DFT results

According to r2SCAN, Ti6Pt5Cu [C2/m] has a Ti-3d N(EF) per eV per Ti atom of 0.91, a Pt-5d N(EF) per eV per Pt atom of 0.24 and a Cu-3d N(EF) per eV per Cu atom of 0.21.